Simulation summary

crystal	space group	system	theory	remark	result
tetragonal palladium platinum germanide (PdPtGe)	P4/nmm, #129	-	SOGGA	-	atomic volume 15.4 A^3/atom
monoclinic lithium manganese bromide (Li2MnBr5)	Cm, #8	Ti(Mn) defect, substituted fraction x = 1/4	PBEsol	-	substitution energy E_sub -2.36 eV
SrTaNO2	P4mm	neutral Ta vacancy, 30-atom cell	EV93	doubtful: the moment doesn't fit the electron count, so bands are partly filled on this k-mesh	net μ_spin per cell 1.957 Bohr magnetons; highest spin magnetic moment among all atomic sites 1.624 Bohr magnetons
hexagonal Mo-Co compound Mo4Co3	P6/mmm, #191	-	PBEsol	-	DOS near E_F (about ±0.4 eV) 1.106 states/eV per atom; shear modulus (VRH average) 128.7 GPa; Young's modulus (Voigt–Reuss–Hill average) 336.4 GPa; stiffness matrix element C11 460.8 GPa; stiffness matrix element C12 248.7 GPa; stiffness matrix element C13 147.8 GPa
(001) cubic Au-Al compound Au4Al surface	P213, #198	t_film = 6.9 Å	N12	-	workfunction 4.56 eV
tetragonal Hf-Ir-Al compound HfIr5Al4	P4/mmm, #123	-	PET-OMat-S (machine-learned potential)	-	atomic volume 14.4 A^3/atom
orthorhombic Ta-V-Pd compound Ta6V2Pd	Immm, #71	-	PET-OMat-S (machine-learned potential)	-	atomic volume 16.9 A^3/atom
orthorhombic cadmium zinc sulfide (CdZn2S3)	Imm2, #44	(100) slab, t_film = 5.8 Å	HSE06	-	calculated electronic band gap 3.19 eV
(100) tetragonal Mg-Bi compound Mg8Bi surface	I4/mmm, #139	t_film = 9.7 Å	PET-OMat-S (machine-learned potential)	-	surface energy γ 0.64 J/m2
tetragonal ordered Zr0.5Ti0.5Fe	P4/mmm, #123	V(Ti)[0] defect, 32 atoms/cell	r²SCAN	-	max. displacement of host atoms 0.176 Å
tetragonal Hf-Au-Ag compound HfAuAg	P4/nmm, #129	Ni(Au) defect, substituted fraction x = 1/8	r2SCAN+rVV10	-	substitution energy E_sub 0.77 eV
orthorhombic ordered ZrFe4Si1.5Ge0.5	Amm2, #38	-	r²SCAN	-	DOS near E_F (about ±0.4 eV) 0.647 states/eV per atom; spin polarization near the Fermi level -23.13 %; highest spin magnetic moment among all atomic sites 2.609 Bohr magnetons
monoclinic ordered Ga0.4Al0.6P0.6Sb0.4	Cm, #8	Bi(Sb) defect (site 2 of 2), substituted fraction x = 1/6	MGGAC	-	calculated width of the largest electronic gap close to E_F 1.287 eV; calculated energy of the lowest unoccupied state relative to the highest occupied state 1.287 eV
Ca2RhZn3	R-3m	neutral Rh-on-Ca antisite, 24-atom cell	r²SCAN	-	avg. 1NN radial relaxation around the defect (+ outward, − inward) -0.089 Å; max. displacement of host atoms 0.370 Å
tetragonal cadmium tin telluride (CdSn4Te5)	I4/m, #87	(100) slab, t_film = 9.8 Å	HSE06	-	calculated electronic band gap 0.42 eV
tetragonal ordered YIr2Ge0.5Si1.5	P-4m2, #115	-	r²SCAN	-	a 4.138 Å; lattice constant c 9.826 Å
CuZrF6	C2/m	(001) surface, 12.4 Å film	SCAN+rVV10	-	electron affinity χ 6.91 eV
monoclinic BiSb3Se6	P21/m, #11	Br(Se) defect (site 4 of 6), substituted fraction x = 1/24	HSE06	-	calculated width of the largest electronic gap close to E_F 0.801 eV; calculated energy of the lowest unoccupied state relative to the highest occupied state 0.000 eV
WCoGe2Si2	P4/mmm	neutral Ge vacancy, 24-atom cell	HSE06	-	DOS near E_F (about ±0.4 eV) 0.186 states/eV per atom
L12 Co3Ta	-	Hf(Ta) defect, substituted fraction x = 1/8	PET-OMat-S (machine-learned potential)	-	substitution energy E_sub 0.02 eV
tetragonal Mg-Pt compound Mg2Pt	I4/mcm, #140	Al(Mg) defect, substituted fraction x = 1/16	r²SCAN	-	DOS near E_F (about ±0.4 eV) 0.306 states/eV per atom
MnCoPtAl	F-43m	-	N12	-	DOS near E_F (about ±0.4 eV) 0.364 states/eV per atom; spin polarization near the Fermi level 16.10 %; highest spin magnetic moment among all atomic sites 3.353 Bohr magnetons
cubic hafnium rhodium carbide (Hf2Rh6C)	Fm-3m, #225	(111) slab, t_film = 9.2 Å	HSE06	doubtful: it includes the strain energy of another functional's geometry	surface energy γ 2.50 J/m2
orthorhombic ordered W0.2Mo0.8Ge2	Fmmm, #69	Si(Ge) defect (next to 5 Ge, 2 Mo and 3 W), substituted fraction x = 1/30	r²SCAN	-	DOS near E_F (about ±0.4 eV) 0.203 states/eV per atom